| compound | symmetry | case | method | remark | result |
|---|---|---|---|---|---|
| SiP (silicon phosphide) | Pnnm, no. 58 | - | SCAN | - | onset of strong absorption (10 per μm) 1.938 eV; reflectance at 589 nm 39.19 %; refractive index at 589 nm 4.188; extinction coefficient at 589 nm 0.795; refractive index at 193 nm 1.550; extinction coefficient at 193 nm 2.748 |
| CuCo2As2O8 | P-1, no. 2 | - | HSEsol | - | calculated gap between filled and empty levels 2.605 eV; largest spin moment on one atom 2.663 μB |
| VSn3SSe7 | Cm, no. 8 | 2D form, 1 monolayer | BEEF-vdW | - | net moment 0.06 μB per atom |
| Cd5STe3Se | Pm, no. 6 | - | DFT (r2SCAN) | - | mean distance from Te to its 4 nearest neighbours 2.809 Å; mean distance from Se to its 4 nearest neighbours 2.680 Å |
| Rh3CuAl4 | Pmmm | - | r2SCAN+SOC | - | density of states within about 0.4 eV of the Fermi level 0.346 states/eV per atom |
| Mo3SnS6Se2 | P3m1, no. 156 | neutral missing S atom (site 6 of 6), relative to the pure elements, supercell of 36 atoms | DFT (r2SCAN) | doubtful: it includes the strain energy of another functional's geometry | defect formation energy 3.35 eV |
| Rb2ZrCl2I4 | C2/m | Hf substituting for Zr, 1 in 4 | SG4 | doubtful: it includes the strain energy of another functional's geometry | substitution energy -0.01 eV |
| RhPt4Al5 | P4/m, no. 83 | - | MACE-MPA-0 (machine-learned potential) | doubtful: it relaxed to a cell whose proportions differ from the given one's by over 8% | energy of formation -0.98 eV per atom |
| Ba2N (dibarium nitride) | R-3m, no. 166 | (10-11) surface, 13.4-Å-thick slab | hybrid DFT (HSE06) | - | work function 1.97 eV |
| YLu5Ru4Ni2 | I4/mmm | - | PET-OMat-S (machine-learned potential) | - | transverse speed of sound in a polycrystal 2.105 km/s; elastic Debye temperature 265.0 K |
| CdZnSeTe | I2_12_12_1, no. 24 | neutral missing Se atom (site 1 of 2), calculated in a cell of 32 atoms | DD-r2SCANH | - | calculated widest gap near the Fermi level 1.783 eV; calculated gap between filled and empty levels 1.783 eV |
| MnRuCoGa | F-43m, no. 216 | neutral Ru-on-Co antisite defect, calculated in a cell of 32 atoms | DFT (PBEsol) | - | density of states within about 0.4 eV of the Fermi level 0.697 states/eV per atom; spin polarisation near the Fermi level 73.56 %; net spin moment of the cell 23.61 μB; largest spin moment on one atom 2.625 μB |